YSb3S6 (space group P21/m), electrons; HSE06 + spin-orbit coupling; highest power factor over relaxation time (300 K): 5.5 ×10¹⁰ W/(m K² s); highest power factor over relaxation time (600 K): 10 ×10¹⁰ W/(m K² s); highest power factor over relaxation time (900 K): 14 ×10¹⁰ W/(m K² s)